cubic strontium hafnium zirconium oxide Sr2HfZrO6 (Fm-3m, No. 225)
functional: MACE-MPA-0+D3(BJ) (machine-learned potential)
relative energy E_rel (reference: Pmna structure): 45.35 meV atom⁻¹